Simulation summary

GaAlO3 (gallium aluminum oxide) (R-3), neutral Al vacancy (V_Al), periodic cell with 40 atoms; DFT (PBEsol); cell spin magnetic moment: 3 Bohr magnetons; largest atomic spin magnetic moment: 0.338 Bohr magnetons
α-mercurous molybdate, 2D sheet, number of layers: 1; rev-vdW-DF2; cleavage energy: 0.53 J/m^2
NbN (niobium nitride) (I41md), (110) surface, 7.2 Å thick; PW91; E_vac − E_VBM: 2.84 eV
In3GaS6 (indium gallium sulfide) (R3), Hg-on-In substitution (Hg_In) (site 3 of 3), 1 out of 9; DFT (PBEsol); a-axis lattice constant: 6.460 Å; unit-cell parameter c: 17.39 Å; average distance from the dopant site to its 6 nearest neighbors: 2.700 Å; change in average atomic volume: 0.336 %
Ag-In-Sn compound Ag2InSn (P21/m); DFT (PBEsol); formation energy per atom: 0.01 eV per atom
Ti3VSi4 (titanium vanadium silicide) (Pmmm); DFT (PBEsol); a-axis lattice constant: 3.501 Å; length of lattice vector b: 4.181 Å; unit-cell parameter c: 7.523 Å
Sn2SSe3 (P21/m), 2D sheet, number of layers: 1; r²SCAN+D3(BJ) (remark: doubtful); CBM effective mass: 0.33 m0
HfTiSi2 (P21/m), (010) surface, 3.7 Å film; DFT (PBEsol); work function φ: 4.22 eV
cubic indium phosphide (110) surface (F-43m), 4.2 Å thick; HSE06@PBE; E_vac − E_VBM: 5.76 eV [experimental value: ionisation energy 5.68 eV (single crystal, (110) face, photoelectric threshold)]
InAl4Sb5 (indium aluminum antimonide) (P1), neutral Al vacancy (V_Al) (site 3 of 4), relative to the pure elements, supercell of 30 atoms; r2SCAN meta-GGA (remark: doubtful: it includes the strain energy of another functional's geometry); ΔEf: 2.80 eV
YInAlN3 (P3m1), neutral Al vacancy, 24-atom cell, from the pure elements; r2SCAN meta-GGA (remark: doubtful: it includes the strain energy of another functional's geometry); ΔEf: 7.07 eV
Al4GeO8 (001) surface (C2/m), 22.7 Å thick; MACE-MPA-0 (machine-learned potential); surface energy per unit area: 1.27 J/m^2
RbNa3Li4O4 (rubidium sodium lithium oxide) (Pm); DFT (PBEsol); mass per unit volume: 2.778 g cm⁻³; nearest-neighbor distance averaged over all atoms: 2.093 Å; a-axis lattice constant: 5.873 Å; length of lattice vector b: 3.345 Å; unit-cell parameter c: 7.492 Å; β angle of the conventional unit cell: 90.45 deg
Pb3ZrTi2O9 (lead zirconium titanium oxide) (P4mm), Au-on-Pb substitution (Au_Pb) (site 3 of 3), 1 out of 6; DFT (PBE); a-axis lattice constant: 3.860 Å; unit-cell parameter c: 14.97 Å; average distance from the dopant site to its 4 nearest neighbors: 2.171 Å; change in average atomic volume: 2.657 %
Nb-W-Mo compound NbWMo (P3m1), Ti-on-Nb substitution (Ti_Nb), 1 out of 9; r2SCAN meta-GGA; average DOS within approximately ±0.4 eV of the Fermi level: 0.522 states/eV per atom
CoNiB2 (P21/m), (100) surface, 11.1 Å film; DFT (PBEsol); work function φ: 5.18 eV
InAlNSb (P3m1); DFT (PBE); average DOS within approximately ±0.2 eV of the Fermi level: 0.222 states/eV per atom
Nb2AsP (010) surface (Imm2), 8.5 Å thick; SCAN; work function φ: 4.65 eV
Ti2GeSi3 (C2), neutral Si vacancy (V_Si) (next to 2 Ge, 3 Si and 5 Ti), periodic cell with 36 atoms; DFT (PBEsol); average nearest-neighbor outward relaxation at the defect site: -0.030 Å; displacement d_max of the most displaced host atom: 0.113 Å
Ga2Al3As5 (gallium aluminum arsenide) (P1), neutral antisite Al on the Ga sublattice (Al_Ga) (site 1 of 2), periodic cell with 30 atoms; DFT (PBE); calculated largest energy gap near the Fermi level: 1.135 eV; calculated occupied-unoccupied gap: 1.135 eV
Cu2HfP2 (P-3m1), (0001) surface, 18.2 Å film; r2SCAN meta-GGA; work function φ: 4.44 eV
Zr-Ni-Zn compound ZrNi4Zn (F-43m), neutral antisite Zr on the Zn sublattice (Zr_Zn), relative to the pure elements, supercell of 24 atoms; DFT (PBEsol); ΔEf: -0.03 eV
In2Ga2AlAs5 (indium gallium aluminum arsenide) (R3m), (11-20) surface, 6.2 Å thick; DFT (PBEsol); nearest-neighbor distance averaged over all atoms: 2.480 Å; vertical distance between the film's topmost and bottommost nuclei: 4.845 Å; closest atom–atom distance: 2.424 Å
TiVO4 (titanium vanadium oxide) (P21); DFT (PBE); magnetization M: 0.16 μ_B/atom
CrNbC2 (chromium niobium carbide) (P-6m2); MACE-MPA-0 (machine-learned potential); formation energy per atom: 0.00 eV per atom
MoSSe (P3m1), Sb-on-Mo substitution (Sb_Mo) (site 1 of 4), 1 out of 12; DFT-LDA (remark: doubtful: it includes the strain energy of another functional's geometry); energy of substitution: 4.96 eV
SiGe7 (P-43m), Al-on-Ge substitution (Al_Ge) (next to 4 Ge), 1 out of 56; GFN1-xTB (tight binding); calculated occupied-unoccupied gap: 0.000 eV
InGaSeTe, 2D sheet; AM05 (remark: doubtful); E_vac − E_CBM: 4.32 eV
Nb4C3 (niobium carbide) (Fmmm); PET-OMAD-S (machine-learned potential); volume: 12.3 Å³/atom
Ge3C (R3m), neutral C vacancy (V_C), periodic cell with 28 atoms; AM05; average DOS within approximately ±0.4 eV of the Fermi level: 0.185 states/eV per atom
IrCo3Ni2 (P-3m1); vdW-DF-C09; magnetization M: 1.04 μ_B/atom
Ga5AlN6 (gallium aluminum nitride) (P3m1), Si-on-Ga substitution (Si_Ga) (site 2 of 5), x_Si = 20%; PBEsol+D3 (remark: doubtful); cell spin magnetic moment: 0.316 Bohr magnetons; largest atomic spin magnetic moment: 0.076 Bohr magnetons